First-principles data

At the r2SCAN+rVV10 level, a vacuum-separated HfO2 (100) slab containing 6 cation layers and constructed from the monoclinic structure (space group P21/c) (with 1 × (3 O replaced by 2 N) on each face per 27 Å² cell) (remark: not checked against measurements) shows an effective coordination number (ECoN) of cation layer 1 from the higher-vacuum-level surface of 4.7, an effective coordination number (ECoN) of cation layer 2 from the higher-vacuum-level surface of 6.5, an effective coordination number (ECoN) of cation layer 3 from the higher-vacuum-level surface of 6.8, an effective coordination number (ECoN) of cation layer 4 from the higher-vacuum-level surface of 6.8, an effective coordination number (ECoN) of cation layer 5 from the higher-vacuum-level surface of 6.6 and an effective coordination number (ECoN) of cation layer 6 from the higher-vacuum-level surface of 4.6.